DFT results

a search for hops corrected in HSE06 (with a learned potential, which alone relaxed some or all structures) run on AlTaO4 in Pbcn finished: migration barrier for interstitial H in all three directions, by HSE06 = 1.496 eV
HSE06 (on a learned potential's structures, which DFT didn't relax again where its forces were small, with any size correction from that potential's own relaxations, and in HSE06's lattice) run on Ba3GeO5 in No. 140 (remark: here with no correction for the supercell's size) finished: migration barrier for interstitial H in all three directions, by HSE06 = 1.238 eV
a search for hops corrected in HSE06 (with a learned potential, which alone relaxed some or all structures) run on lanthanum orthoferrite (LaFeO3), ion: H, by: interstitial, directions: 3 (remark: here with no correction for the supercell's size) finished: migration barrier for interstitial H in all three directions, by HSE06 = 0.499 eV
a search for hops corrected in HSE06 (with a learned potential, which alone relaxed some or all structures) run on Zn3V2O8 in No. 64 finished: migration barrier for interstitial H in all three directions, by HSE06 = 0.791 eV
a search for hops corrected in HSE06 (with a learned potential, which alone relaxed some or all structures) run on AlAsO4 in No. 60, ion: H, by: interstitial, directions: 3 finished: migration barrier for interstitial H in all three directions, by HSE06 = 1.733 eV
a search for hops corrected in HSE06 (with a learned potential, which alone relaxed some or all structures) run on olivine FePO4 in No. 62, ion: H, by: interstitial, directions: 3 finished: migration barrier for interstitial H in all three directions, by HSE06 = 0.99 eV
HSE06 (on a learned potential's structures, which DFT didn't relax again where its forces were small, with any size correction from that potential's own relaxations, and in HSE06's lattice) run on Zn2Zr3O8 in No. 212 finished: migration barrier for interstitial H in all three directions, by HSE06 = 0.99 eV
HSE06 (on a learned potential's structures, which DFT didn't relax again where its forces were small, with any size correction from that potential's own relaxations, and in HSE06's lattice) run on Nd3WO6(BO3) in P63 finished: migration barrier for interstitial H in all three directions, by HSE06 = 1.147 eV